Calculated properties

Those unreacted O-H bonds that were held in place (15 per cell) around the step O-H* + HfBr4 → O-HfBr3* + HBr on hydroxylated α-Al2O3(0001), with 15.3 bridging OH per nm² (1.4 nm² cell) was studied in finite-field PBEsol (remark: not checked against measurements; the product may have lower forms; each bond is taken as a local mode), where its combined infrared band strength of their stretches following the step, for polarisation normal to the surface equals 100 km/mol. Within finite-field PBEsol, those unreacted O-H bonds that were held in place (7 per cell) around the step O-MoCl4* + AlEt3 → O-MoEtCl3* + AlEt2Cl (earlier: MoCl5 binds at O-H and loses Cl as HCl) on hydroxylated α-cristobalite SiO2(101) (single silanols, 4.9 OH/nm²) (cell area 1.6 nm²) (remark: not checked against measurements; another conformer than in r2SCAN+rVV10; the product may have lower forms; each bond is taken as a local mode) is found to have a combined infrared band strength of their stretches following the step, for polarisation normal to the surface of 310 km/mol. Those unreacted Si-H bonds that were held in place (7 per cell) around the step PH3(g) → PH2* + H* (at two bonded surface atoms (bare Ge and bare Ge)) on otherwise H-terminated Si(110) (cell area 1.3 nm²) was studied in finite-field PBEsol (remark: not checked against measurements; each bond is taken as a local mode), where its total infrared stretching intensity before the reaction step, polarised perpendicular to the surface equals 48 km/mol. Within finite-field PBEsol, those unreacted O-H bonds that were held in place (2 per cell) around the step O-H* + MoO2Cl2 → O-MoO2Cl* + HCl on hydroxylated (001) face of monoclinic-phase HfO2 with bridge-bonded OH at an areal density of 7.6 nm⁻² (cell area 1.1 nm²) (remark: not checked against measurements; each bond is taken as a local mode) is found to have a total infrared stretching intensity before the reaction step, polarised perpendicular to the surface of 12 km/mol. Within finite-field PBEsol, those unreacted O-H bonds that were held in place (1 per cell) around the step O-H* + HfCl4 → O-HfCl3* + HCl on 4H-SiC(0001) surface with each topmost Si atom terminated by one OH group (cell area 1.0 nm²) (remark: not checked against measurements; an idealized termination; the product may have lower forms; each bond is taken as a local mode) is found to have a combined infrared band strength of their stretches following the step, for polarisation normal to the surface of 4 km/mol. Within finite-field PBEsol, those unreacted N-H bonds that were held in place (16 per cell) around the step N-H* + Hf(NEtMe)4 → N-Hf(NEtMe)3* + HNEtMe on β-Si3N4(0001) functionalized with NH2 at 6.0/nm² and NH at 6.0/nm² (cell area 1.5 nm²) (remark: not checked against measurements; each bond is taken as a local mode) is found to have a total infrared stretching intensity before the reaction step, polarised perpendicular to the surface of 191 km/mol. Those unreacted Ge-H bonds that were held in place (4 per cell) around the step Ge-H* + MoO2Cl2 → Ge-MoO2Cl* + HCl on fully H-covered Ge(111) surface (one terminal H per first-layer Ge) (cell area 1.2 nm²) was studied in finite-field PBEsol (remark: not checked against measurements; the product may have lower forms; each bond is taken as a local mode), where its combined infrared band strength of their stretches following the step, for polarisation normal to the surface equals 47 km/mol. Within finite-field PBEsol, those unreacted O-H bonds that were held in place (1 per cell) around the step O-H* + HfCl4 → O-HfCl3* + HCl on Si0.5Ge0.5(100) surface with OH on the dimer Si and H on the dimer Ge, in a zigzag pattern along each row (cell area 1.2 nm²) (remark: not checked against measurements; one random arrangement of the alloy; the product may have lower forms; each bond is taken as a local mode) is found to have a combined infrared band strength of their stretches following the step, for polarisation normal to the surface of 16 km/mol.